Calculated properties

Task: estimate the HSEsol result for orthorhombic AlB<sub>2</sub>As<sub>3</sub> in Amm2, #38.
Answer: calculated band gap 1.17 eV